First-principles data

| crystal | symmetry | method | result | experimental value |
|---|---|---|---|---|
| Bi$_2$Pt$_2$O$_7$ pyrochlore | - | HSE06 hybrid DFT | calculated least direct gap 2.24 eV; calculated band gap with spin-orbit coupling 1.83 eV | - |
| SrBePH | P3m1 | HSE06 hybrid DFT | calculated least direct gap 3.09 eV; density 3.52 g/cm³; energy above competing phases -66 meV/atom | - |
| ZnGeN$_2$ | Pca2$_1$ | HSE06 hybrid DFT | calculated least direct gap 3.14 eV; calculated band gap with spin-orbit coupling 3.14 eV | ZnGeN2 (orthorhombic, Pna21): band gap = 3.3 eV (direct) |
| KNbO3 | P2/c | HSE06 hybrid DFT | calculated least direct gap 5.21 eV | - |